NiPt6Si (space group P4/mmm) by PBEsol (remark: doubtful) => highest spin moment of any atom 0.479 μB
CoC2N2S2, two-dimensional structure, +6% in-plane uniaxial strain perpendicular to the shortest lattice vector, other dimensions fixed by PBEsol => total magnetic moment per atom 0.14 μB per atom
monoclinic Mg2CdZnO4 (space group Pm), (001) in-plane biaxial strain of +2% by SevenNet-l3i5 (machine-learned potential) => strain energy E_s 4.880 meV/atom, average in-plane normal stress (+ tensile, − compressive) 2.927 GPa
Ru3RhCo2Al6 (space group Cmmm) by PBEsol => formation enthalpy -0.70 eV atom⁻¹
rhombohedral ScInO3 (space group R-3), (0001) in-plane biaxial strain of +0.5% by PBEsol => cell volume per atom 13.1 Å³ per atom
B2 ruthenium monosilicide by RPBE => cell volume per atom 12.8 Å³ per atom
antimony triselenide, two-dimensional structure by PBE+D3(BJ) (remark: without LO-TO splitting) => highest-frequency Γ mode without LO–TO splitting 214 cm⁻¹
orthorhombic Zr3Ge3N8 (space group Imm2), uniaxially strained by +2% along [001] by PBEsol (remark: doubtful) => hole effective mass (harmonic mean over directions) 0.781 m_0